Computed values

At the PBEsol level, KNbO3 in Pm-3m (remark: doubtful: two programs disagree under PBEsol) shows an optical constant k at λ = 193 nm of 0.531.

According to PBEsol, K2LiAgBr2Cl2 in Pmm2, No. 25 has an optical constant k at λ = 193 nm of 0.649.

According to DD-RSH-CAM, Cs4Pb2Cl4IBr3 in Amm2 (remark: doubtful) has an optical constant k at λ = 193 nm of 0.928.

According to PBEsol, CsRb2Au3Sb2 in R-3m, No. 166 has an optical constant k at λ = 193 nm of 1.352.

According to PBEsol, CsAgCdSe2 in I-4m2, No. 119 has an optical constant k at λ = 193 nm of 2.176.

According to PBEsol, YScO3 in Pnma (remark: doubtful: two programs disagree under PBEsol) has an optical constant k at λ = 193 nm of 1.246.

According to PBEsol, Ca2RuO4 in Cmce, No. 64 (at 8 GPa) (remark: doubtful: two programs disagree under PBEsol) has an optical constant k at λ = 193 nm of 1.115.

According to PBEsol+D3(BJ), AlAsSiS in P3m1, No. 156 has an optical constant k at λ = 193 nm of 2.966.

At the PBEsol level, Mg2Ga2O5 in P63/mmc shows an optical constant k at λ = 193 nm of 0.601, a static refractive index n(0) averaged over directions of 1.938 and an optical anisotropy Δn (n_e − n_o) of -0.084.

According to r2SCAN, trirutile ZnTa2O6 (remark: doubtful: two programs disagree under PBEsol) has an optical constant k at λ = 193 nm of 1.391.

According to PBEsol, Cs2GaH4F in P4/mmm, No. 123 has an optical constant k at λ = 193 nm of 0.840.

At the PBEsol level, MoCl3 in Pm-3m, No. 221 (at 1.5 GPa) (remark: doubtful) shows an optical constant k at λ = 193 nm of 1.058.